First-principles data

According to MACE-MPA-0 (machine-learned potential), ZrZn₂Al (space group P4/mmm) (remark: without LO-TO splitting) has a highest phonon wavenumber at q = 0 (without LO–TO splitting) of 284 1/cm. At the DFT (PBEsol) level, MgCdSSe (space group Pmm2) (-3% biaxial strain parallel to (001)) (remark: without LO-TO splitting) shows a highest phonon wavenumber at q = 0 (without LO–TO splitting) of 335 1/cm.